First-principles data

1. reaction Ru(acac)2(CO)2* → Ru(CH3C(O)CHC(CH2)O)(acac)(CO)2* + H* on Ru(0001) precovered with 15.7 Si per nm², 1.59 nm² cell, acac: acetylacetonate: rev-vdW-DF2 (remark: this method puts whole depositions too far uphill; an adsorbed state may be short-lived; the search may have missed a lower arrangement of the layer) reaction energy with each species adsorbed separately -2.30 eV
2. bare Mo(110), reaction MoO2Br2 → MoOBr2* + O* at a full inhibitor layer of acetylacetone (enol) (bound by Hacac → C5H7O2* + ½ H2; 3.3 per nm²), 1.54 nm² cell: rev-vdW-DF2//r2SCAN+rVV10 (remark: not checked against measurements; its electronic state is in doubt) ΔE_rxn (separated reactants → adsorbed products) -0.96 eV